First-principles data

compound, case, functional, calculated band gap E_g [eV]
cubic OSZr(001) surface, 11.3 Å film, HSE06@PBE, 3.17